Computed values

Calculations on an Zr atom inserted into amorphous Ru72B28 (relaxed from the largest voids, site-averaged) with DFT-r2SCAN (remark: not checked against measurements; a learned potential made the glass; some hops don't start from their lowest state; other atoms move most in some hops) yield a solution energy at the transition state of the lowest-barrier hop (bulk Zr reference) of 1.11 eV.

With DFT-r2SCAN, we obtain for an Nb atom inserted into amorphous Ru72B28 (relaxed from the largest voids, site-averaged) (remark: not checked against measurements; a learned potential made the glass; other atoms move most in some hops) a solution energy at the transition state of the lowest-barrier hop (bulk Nb reference) of 2.01 eV.